Computed values

At the RPBE on rescaled r2SCAN geometries level, C bound to the Ni vacancy in Ni2Al3 (space group P-3m1) (remark: not checked against measurements) shows a log10 of the vacancies per host atom needed to trap half of the C (100 °C) of -13.1, a log10 of the vacancies per host atom needed to trap half of the C (400 °C) of -7.5 and a log10 of the vacancies per host atom needed to trap half of the C (800 °C) of -4.9.
According to r²SCAN, C bound to the Ti vacancy in Ti2N (dititanium nitride) (space group P42/mnm) (remark: not checked against measurements; the lowest interstitial has a host atom off its site, which may take a high barrier to reach; in the undisturbed crystal it would dissolve less, bind to vacancies much more strongly and perhaps move faster) has a log10 of the vacancies per host atom needed to trap half of the C (100 °C) of -2.2, a log10 of the vacancies per host atom needed to trap half of the C (400 °C) of -1.3 and a log10 of the vacancies per host atom needed to trap half of the C (800 °C) of -0.8.